First-principles data

Task: estimate the ωB97M-V/SMD//B3LYP-D4 result for the first activated complex in the rupture of the Hf-O bond of the HfO2 model cluster Hf(OH)3-OHf(OH)3 by the F⁻ anion in aqueous medium (2 further explicit waters, etchant at 1 mol/L, a path on which the metal first binds the new group; at this point: Hf-F forms).
Answer: Hf-O Wiberg bond order (bond to the leaving group) 0.79, intrinsic atomic orbital charge on the central Hf 1.74 e, intrinsic atomic orbital charge on the leaving O -0.89 e and Hf-F Wiberg bond order (forming bond) 0.11